γ-trititanium pentoxide, phosphorus-for-oxygen substitution (P_O) (site 1 of 3), 1 in 20
functional: DFT-PBEsol
density of states within about 0.4 eV of the Fermi energy: 0.632 states/eV per atom

CuPdTe4 in P2/m, monoclinic, phosphorus-for-tellurium substitution (P_Te) (next to 1 Cu and 2 Pd), 1 in 32
functional: vdW-DF3-opt2
density of states within about 0.4 eV of the Fermi energy: 0.516 states/eV per atom

AlCo2Mn in Fm-3m, cubic
functional: OFR2
density of states within about 0.4 eV of the Fermi energy: 0.647 states/eV per atom
spin polarisation of the electronic states near the Fermi level: 63.60 %
maximum atom-resolved spin moment: 2.660 Bohr magnetons

Zr2ScMg3 in C2/m, monoclinic, titanium-for-zirconium substitution (Ti_Zr) (next to 3 Mg, 3 Sc and 6 Zr), 1 in 12
functional: DFT-HSE06
density of states within about 0.4 eV of the Fermi energy: 0.721 states/eV per atom

CsCl-type RuSi in Pm-3m
functional: rMS-RPBEl
density of states within about 0.4 eV of the Fermi energy: 0.132 states/eV per atom

TaWMo2Se8 in Imm2, Sc substituting for Mo, 1 in 4
functional: rMS-RPBEl
remark: doubtful: the cells may differ in a second way, such as a distortion that only some of them made, so their differences needn't come from the stated change
density of states within about 0.4 eV of the Fermi energy: 0.499 states/eV per atom

GaNb4C2 in R-3m, rhombohedral
functional: DFT-PBEsol
density of states within about 0.4 eV of the Fermi energy: 0.448 states/eV per atom

VCuGa2 in P4/mmm
functional: HSE12s
density of states within about 0.4 eV of the Fermi energy: 0.231 states/eV per atom

Ni4YGe in Cmmm, orthorhombic
functional: DFT (LDA)
density of states within about 0.4 eV of the Fermi energy: 0.684 states/eV per atom

RuPtO4 in P21/c, neutral N interstitial, 24-atom cell
functional: DFT-PBEsol
density of states within about 0.4 eV of the Fermi energy: 0.443 states/eV per atom

HfTi4N4 in I4/m, Pb substituting for Ti, 1 in 16
functional: DFT-r2SCAN
density of states within about 0.4 eV of the Fermi energy: 0.460 states/eV per atom

AgMgBa in I4/mmm, tetragonal, neutral vacant silver site (Va_Ag), 30-atom cell
functional: DFT-PBEsol
density of states within about 0.4 eV of the Fermi energy: 0.812 states/eV per atom

Ti2C (dititanium carbide) in I41/amd, tetragonal
functional: MS1
density of states within about 0.4 eV of the Fermi energy: 0.494 states/eV per atom

Ta2N in P-31m, Br substituting for N (site 1 of 2), 1 in 9
functional: DFT-HSE06
density of states within about 0.4 eV of the Fermi energy: 0.400 states/eV per atom

PdPtCoV in I-4m2, tetragonal
functional: DFT-r2SCAN
remark: doubtful
density of states within about 0.4 eV of the Fermi energy: 0.671 states/eV per atom
spin polarisation of the electronic states near the Fermi level: -54.37 %
maximum atom-resolved spin moment: 1.879 Bohr magnetons

TiAl3 in I4/mmm, Ta substituting for Al (site 5 of 5), 8.33% Ta
functional: r2SCAN+rVV10
density of states within about 0.4 eV of the Fermi energy: 0.414 states/eV per atom